Computed values

| Crystal | System | Functional | Remark | r(Si-H) at charge 0 [angstrom] | Harmonic Si-H stretching-mode wavenumber (q = 0) [1/cm] | Anharmonic Si-H stretch vibration wavenumber, q = 0 [1/cm] | Si-D stretch frequency in the harmonic approximation, charge state 0 [1/cm] | Anharmonic stretch wavenumber of the Si-D bond, charge 0 [1/cm] |
|---|---|---|---|---|---|---|---|---|
| SiO2 on (110)-oriented Si | Si dangling bond (backed by three Si, a centre of the Pb family) with added H near the interface, 0.9 Å into the Si from interface 2 | r2SCAN meta-GGA | one site in one model; this method missed its lab check | 1.485 | 2217 | 2152 | 1595 | 1561 |